Computed values

Formula	Symmetry	Case	Theory	Remark	ΔE$_f$ [eV/atom]	observed
TaMoN2	P3m1	-	AM05	doubtful: it includes the strain energy of another functional's geometry	-1.01	-
Ba$_2$FeNbO$_6$	P4/mmm	started as P4/mmm	PBEsol	not the ground state	-2.64	-
Sc2LuAlO6	R3	-	MACE-MPA-0 (machine-learned potential)	-	-3.53	-
ScInAlN$_3$	C2/m	-	PET-OMat-S (machine-learned potential)	-	-0.84	-
PbTi$_2$SnSe$_6$	P4/mmm	-	PBE	-	-0.54	-
NbSi$_4$CGe$_4$	R3m	-	r2SCAN+rVV10	doubtful: it includes the strain energy of another functional's geometry	0.34	-
SnGeBi$_2$Te$_5$	R3m	-	AM05	doubtful: it includes the strain energy of another functional's geometry	-0.18	-
TaMoB$_4$	P-6m2	-	PBEsol	-	-0.59	-
GaSbSeTe$_2$	Imm2	-	MACE-MPA-0 (machine-learned potential)	-	-0.13	-
Cd2Zn2S3Se	P3m1	-	PET-OMat-S (machine-learned potential)	-	-0.68	-
Mo$_2$TeSe	P3m1	-	optB88-vdW	-	0.19	-
W$_2$C	P-31m	-	PBEsol	-	-0.07	W2C (P-3m1): formation enthalpy -26.4 kJ/mol (298 K)
CaPbTi$_2$O$_6$	Amm2	-	PBE	-	-2.75	-
GaAlNSb	Pmc2$_1$	-	PBEsol	-	-0.27	-
Er$_2$Cr$_3$Ge	Ama2	-	PBE	-	-0.03	-
Nd₂TiAlO₆	P4/mmm	-	PBE	not the ground state	-3.23	-
IrNiSi	F-43m	-	PBEsol	-	-0.02	-
InGaAlSb$_3$	P3m1	-	PET-OMat-S (machine-learned potential)	-	-0.11	-
Ti4WCN4	P3m1	-	PBEsol	-	-1.14	-
GaAl$_3$S$_6$	Cm	-	LDA	-	-1.12	-
YSc$_2$N$_3$	I4/mmm	-	r²SCAN	-	-2.09	-
MnNi7O8	Fm-3m	-	PBE+U	-	-1.32	-
Zr$_3$Si$_5$C$_8$	P-4	-	LDA	-	-0.01	-
SnPb$_3$Se$_2$Te$_2$	Pm	-	PBEsol	-	-0.41	-
wurtzite SiGe	P6$_3$mc	-	WC	-	0.03	-
Be$_3$MgS$_2$Se$_2$	R3m	-	PBE	doubtful: it includes the strain energy of another functional's geometry	-0.87	-
Rb$_2$InFeO$_4$	P2$_1$/m	-	PBE+U	-	-1.76	-
Ag$_9$InGeBi	P3m1	-	PW91	doubtful: it includes the strain energy of another functional's geometry	0.06	-
SnSi$_3$C$_2$Ge$_2$	Cm	-	PBE	-	0.30	-
D022 TaAl$_3$	-	-	PET-OMAD-S (machine-learned potential)	-	-0.31	formation enthalpy -95.3 kJ/mol, or -0.247 eV/atom (298 K, Knudsen effusion mass spectrometry)
CuGaSeTe	P3m1	-	LDA	doubtful: it includes the strain energy of another functional's geometry	0.00	-
IrNi$_3$SiGe$_3$	Pm	-	vdW-DF-cx	doubtful: it includes the strain energy of another functional's geometry	-0.35	-